{"compound": "Ga2InP2As", "space_group": "Imm2, orthorhombic", "system": "-1.6% uniaxial deformation along [100]", "method": "r²SCAN", "calculated band-gap energy [eV]": 1.17}
{"compound": "wurtzite zinc sulfide", "space_group": "P63mc, hexagonal", "system": "(0001) biaxial strain, ε = -1.2%", "method": "PBE+D3", "calculated band-gap energy [eV]": 2.24, "expt.": "unstrained ZnS (2H, P63mc): band gap 3.91 eV (2 K, gap at Gamma)"}
{"compound": "GeSiC2", "space_group": "P-6m2", "method": "optB88-vdW", "calculated band-gap energy [eV]": 1.36}
{"compound": "A15 Nb3Pt", "system": "(001) biaxial strain, ε = +2%", "method": "PBEsol", "calculated band-gap energy [eV]": 0.00, "expt.": "unstrained Nb3Pt (A15, Pm-3n): band gap 0 eV (a metal, no gap)"}
{"compound": "CdSnS2", "space_group": "R-3m, rhombohedral", "method": "PBE0", "calculated band-gap energy [eV]": 1.28}
{"compound": "VGe3", "space_group": "Pm-3n", "system": "+2.4% uniaxial strain along [111]", "method": "LDA", "calculated band-gap energy [eV]": 0.00}
{"compound": "orthorhombic germanium telluride", "system": "[001]–[010] shear strain: +6.75%", "method": "r²SCAN", "remark": "doubtful", "calculated band-gap energy [eV]": 0.20, "expt.": "unstrained GeTe (amorphous): optical gap 0.5 eV (300 K, photon energy where absorption coefficient is 100 cm-1, optical absorption)"}
{"compound": "PbSiO4", "space_group": "I41md", "method": "r²SCAN", "calculated band-gap energy [eV]": 0.79}
{"compound": "RbNaO", "space_group": "P4/nmm", "method": "HSE06", "calculated band-gap energy [eV]": 2.00}
{"compound": "Zn3P2", "space_group": "Ia-3", "method": "r2SCAN+rVV10", "calculated band-gap energy [eV]": 0.61, "expt.": "Zn3P2 (tetragonal, P42/nmc): band gap 1.5 eV (direct)"}
{"compound": "SrZrO3 (strontium zirconate)", "space_group": "Amm2, orthorhombic", "method": "HSE06@PBE", "calculated band-gap energy [eV]": 5.31}
{"compound": "NbW", "space_group": "R-3m, rhombohedral", "method": "LDA", "calculated band-gap energy [eV]": 0.00}